DFT results

Q: What does r2SCAN+rVV10 give for Na2Cu4S3 (space group C2/m, #12) (biaxially strained by +2.4% in the (010) plane)?
A: The theoretical energy band gap is 0.00 eV.

Q: What does optB88-vdW give for Pt2Pd3Ge2Sn3 (space group P3m1, #156) (pressurized to 4 GPa)?
A: The density of states within about 0.2 eV of the Fermi energy is 0.447 states/eV per atom.